First-principles data

r2SCAN run on Mn6FePtGe (space group Pm) finished: enthalpy of formation = -0.22 eV/atom
r2SCAN run on YPdTl (space group P-62m) finished: enthalpy of formation = -0.73 eV/atom
r2SCAN run on LiBrO3 (space group R3m) finished: enthalpy of formation = -0.55 eV/atom [experimental value: LiBrO3 (phase not stated): formation enthalpy -356.4 kJ/mol (single crystal, 298 K)]
r2SCAN+rVV10 run on CrSO4 (space group C2/c) finished: enthalpy of formation = -1.67 eV/atom
r2SCAN+rVV10 run on Ra2SbI (space group R-3m) finished: enthalpy of formation = -1.56 eV/atom
HSEsol run on γ-CuBr (space group F-43m) finished: enthalpy of formation = -0.49 eV/atom [experimental value: formation enthalpy -104 kJ/mol (298 K)]
HSEsol run on InGaSnCl6 (space group Pna21) finished: enthalpy of formation = -1.11 eV/atom
r2SCAN run on BaCaTiGeO6 (space group R3m) finished: enthalpy of formation = -2.89 eV/atom